We ran PBEsol ΔSCF on r²SCAN+rVV10 geometries on an I atom (in I3Si; bonded to Si; one of 3 alike) of reacted SiI4 (split into I3Si (on O) and I (with no bond to the surface)) on OH-terminated amorphous Al<sub>2</sub>O<sub>3</sub> (7.2 OH nm⁻²) (surface coverage 0.90 nm⁻²) (remark: not checked against measurements; one small patch, and a learned potential made the glass; the surface is metastable, as it has a lower form; other products may be lower) and found that its I 3d5/2 core-level shift with respect to Si-bound I in gaseous SiI<sub>4</sub> is -1.21 eV.